a shorted capacitor of polar (Pca21) Hf0.5Zr0.5O2 (001) between Ta-ended TaN(111) electrodes (8 cation planes thick, ordered alloy, rock-salt TaN strained to fit the film, abrupt single-domain model, polarization counted from cubic fluorite, with 1/2 O removed for each outermost cation at its top interface, polarized away from the top interface, at the interface that the polarization points toward) was studied in r²SCAN+rVV10 (remark: not checked against measurements; an electrode reconstructed), where its interface distance d from the film's terminal cations to the electrode's first atomic layer equals 2.56 angstrom, its out-of-plane buckling of the electrode's atomic layer adjacent to the film equals 0.38 angstrom, its Bader charge per unit area of the electrode half nearer the interface equals 1.42 e/nm², its average Bader charge per O atom in the film's outermost O layer equals -1.32 e and its maximum protrusion of film oxygen beyond the film's outermost cations equals 1.02 angstrom.
Within r²SCAN+rVV10, a shorted metal-insulator-metal capacitor with TiC(110) electrodes and a wurtzite AlN(0001) dielectric (8 cation planes thick, rock-salt TiC strained to fit the film, single domain, at the interface that the polarization points toward) (remark: not checked against measurements; an electrode reconstructed; an interface reacted) is found to have an interface distance d from the film's terminal cations to the electrode's first atomic layer of 2.09 angstrom, an out-of-plane buckling of the electrode's atomic layer adjacent to the film of 0.43 angstrom, a Bader charge per unit area of the electrode half nearer the interface of -5.30 e/nm², an average Bader charge per N atom in the film's outermost N layer of -2.38 e and a maximum protrusion of film nitrogen beyond the film's outermost cations of -0.34 angstrom.
a shorted MIM capacitor with a wurtzite Al0.67Sc0.33N(0001) dielectric and Mo(110) electrodes (8 cation planes thick, ordered alloy with zigzag chains of the rarer cation, bcc Mo strained to fit the film, abrupt single-domain model, with Nb in place of the metal of the electrode's first plane at its top interface, polarized away from the top interface, at the interface that the polarization points toward) was studied in r²SCAN+rVV10 (remark: not checked against measurements), where its interface distance d from the film's terminal cations to the electrode's first atomic layer equals 2.58 angstrom, its out-of-plane buckling of the electrode's atomic layer adjacent to the film equals 0.37 angstrom, its Bader charge per unit area of the electrode half nearer the interface equals -3.26 e/nm², its average Bader charge per N atom in the film's outermost N layer equals -2.21 e and its maximum protrusion of film nitrogen beyond the film's outermost cations equals -0.36 angstrom.
Within r²SCAN+rVV10, a short-circuited capacitor of monoclinic P21/c HfO2 (001) between Ta-terminated TaN(111) electrodes (8 cation planes thick, clamped to the polar phase's lattice, twofold axis a along the polar phase's long axis, rock-salt TaN strained to fit the film, abrupt single-domain model, at the narrower of its two interfaces) (remark: not checked against measurements; the film reconstructed here) is found to have an interface distance d from the film's terminal cations to the electrode's first atomic layer of 2.59 angstrom, an out-of-plane buckling of the electrode's atomic layer adjacent to the film of 0.45 angstrom, a Bader charge per unit area of the electrode half nearer the interface of 3.81 e/nm², an average Bader charge per O atom in the film's outermost O layer of -1.33 e and a maximum protrusion of film oxygen beyond the film's outermost cations of 1.38 angstrom.
Within r²SCAN+rVV10, a short-circuited Ni(001)/Hf0.5Zr0.5O2(100)/Ni(001) capacitor with a tetragonal (P42/nmc) film (8 cation planes thick, ordered alloy, clamped to the polar phase's lattice, pseudocubic indices, fourfold axis in the plane along the polar phase's long axis, fcc Ni strained to fit the film, abrupt single-domain model, at the narrower of its two interfaces) (remark: not checked against measurements) is found to have an interface distance d from the film's terminal cations to the electrode's first atomic layer of 2.58 angstrom, an out-of-plane buckling of the electrode's atomic layer adjacent to the film of 0.26 angstrom, a Bader charge per unit area of the electrode half nearer the interface of 0.97 e/nm², a mean magnetic moment in the electrode's first plane of 0.73 μB, an average Bader charge per O atom in the film's outermost O layer of -1.25 e and a maximum protrusion of film oxygen beyond the film's outermost cations of 1.08 angstrom.
Within r²SCAN+rVV10, the short-circuited Ru(0001)/Pca2_1-ZrO2(111)/Ru(0001) heterostructure (6 cation planes thick, hcp Ru strained to fit the film, abrupt single-domain model, polarization counted from cubic fluorite, with 1/2 H added for each outermost cation at its top interface, polarized away from the top interface, at the interface that the polarization points away from) (remark: not checked against measurements) is found to have an interface distance d from the film's terminal cations to the electrode's first atomic layer of 3.02 angstrom, an out-of-plane buckling of the electrode's atomic layer adjacent to the film of 0.15 angstrom, a Bader charge per unit area of the electrode half nearer the interface of 2.38 e/nm², an average Bader charge per H atom in the film's outermost H layer of -0.30 e, an average Bader charge per O atom in the film's outermost O layer of -1.24 e and a maximum protrusion of film hydrogen beyond the film's outermost cations of 1.62 angstrom.
Within r²SCAN+rVV10, a PbZr0.5Ti0.5O3(001) thin-film capacitor (polar tetragonal P4mm phase) with O-terminated IrO2(101) electrodes at zero bias (short circuit) (11 cation planes thick, ending in PbO, ordered alloy, rutile IrO2 strained to fit the film, single domain, at the interface that the polarization points away from) (remark: not checked against measurements; the electrode is strained by up to 5.9%; an interface reacted; the film reconstructed here) is found to have an interface distance d from the film's terminal cations to the electrode's first atomic layer of 1.77 angstrom, an out-of-plane buckling of the electrode's atomic layer adjacent to the film of 0.29 angstrom, a Bader charge per unit area of the electrode half nearer the interface of -0.33 e/nm², an average Bader charge per O atom in the film's outermost O layer of -1.04 e and a maximum protrusion of film oxygen beyond the film's outermost cations of 0.88 angstrom.
a shorted capacitor of polar (Pca21) Hf0.5Zr0.5O2 (001) between O-ended IrO2(100) electrodes (8 cation planes thick, ordered alloy, rutile IrO2 strained to fit the film, abrupt single-domain model, polarization counted from cubic fluorite, with 1 O added for each outermost cation at its top interface, polarized away from the top interface, at the interface that the polarization points toward) was studied in r²SCAN+rVV10 (remark: not checked against measurements; the film became distorted at an interface; the film reconstructed here), where its interface distance d from the film's terminal cations to the electrode's first atomic layer equals 1.57 angstrom, its out-of-plane buckling of the electrode's atomic layer adjacent to the film equals 0.50 angstrom, its Bader charge per unit area of the electrode half nearer the interface equals -2.01 e/nm², its average Bader charge per O atom in the film's outermost O layer equals -1.14 e and its maximum protrusion of film oxygen beyond the film's outermost cations equals 1.26 angstrom.
a shorted capacitor of tetragonal (P4mm) BaTiO3 (001) between Cr(001) electrodes (17 cation planes thick, ending in BaO, bcc Cr strained to fit the film, started as one domain, polarity named as it started, at the interface that the polarization points toward) was studied in r²SCAN+rVV10 (remark: not checked against measurements; the film split into two opposed domains, so its polarization and field are only means), where its interface distance d from the film's terminal cations to the electrode's first atomic layer equals 2.55 angstrom, its out-of-plane buckling of the electrode's atomic layer adjacent to the film equals 0.40 angstrom, its Bader charge per unit area of the electrode half nearer the interface equals 2.10 e/nm², its average Bader charge per O atom in the film's outermost O layer equals -1.25 e and its maximum protrusion of film oxygen beyond the film's outermost cations equals 0.60 angstrom.
Within r²SCAN+rVV10, a short-circuited RuAl(110)/Hf0.5Zr0.5O2(001)/RuAl(110) capacitor with a ferroelectric Pca2_1 film (8 cation planes thick, ordered alloy, CsCl-type RuAl strained to fit the film, abrupt single-domain model, polarization counted from cubic fluorite, with 1/2 O added for each outermost cation at its top interface, polarized toward the top interface, at the interface that the polarization points toward) (remark: not checked against measurements; the film reconstructed here) is found to have an interface distance d from the film's terminal cations to the electrode's first atomic layer of 2.62 angstrom, an out-of-plane buckling of the electrode's atomic layer adjacent to the film of 0.37 angstrom, a Bader charge per unit area of the electrode half nearer the interface of 4.35 e/nm², an average Bader charge per O atom in the film's outermost O layer of -1.35 e and a maximum protrusion of film oxygen beyond the film's outermost cations of 1.26 angstrom.
Within r²SCAN+rVV10, a shorted MIM capacitor with a wurtzite Zn0.67Mg0.33O(0001) dielectric and Mo(110) electrodes (8 cation planes thick, ordered alloy with zigzag chains of the rarer cation, bcc Mo strained to fit the film, single domain, at the interface that the polarization points toward) (remark: not checked against measurements; the electrode is strained by up to 5.3%; an interface reacted; the film reconstructed here) is found to have an interface distance d from the film's terminal cations to the electrode's first atomic layer of 2.56 angstrom, an out-of-plane buckling of the electrode's atomic layer adjacent to the film of 0.28 angstrom, a Bader charge per unit area of the electrode half nearer the interface of 0.21 e/nm², an average Bader charge per O atom in the film's outermost O layer of -1.39 e and a maximum protrusion of film oxygen beyond the film's outermost cations of 1.33 angstrom.
a shorted capacitor of wurtzite Al0.67Sc0.33N (0001) on Pt(111) and under Zr-ended ZrN(111) (8 cation planes thick, ordered alloy with zigzag chains of the rarer cation, fcc Pt and rock-salt ZrN strained to fit the film, abrupt single-domain model, polarized toward the top interface, at the interface that the polarization points toward) was studied in r²SCAN+rVV10 (remark: not checked against measurements), where its interface distance d from the film's terminal cations to the electrode's first atomic layer equals 2.36 angstrom, its out-of-plane buckling of the electrode's atomic layer adjacent to the film equals 0.02 angstrom, its Bader charge per unit area of the electrode half nearer the interface equals 4.11 e/nm², its average Bader charge per N atom in the film's outermost N layer equals -2.25 e and its maximum protrusion of film nitrogen beyond the film's outermost cations equals -0.40 angstrom.